Computed values

Sn2SbPCl2, 2D slab, same cell size and shape as Sn2AsPCl2
functional: HSE06@PBE
theoretical energy gap: 1.5 eV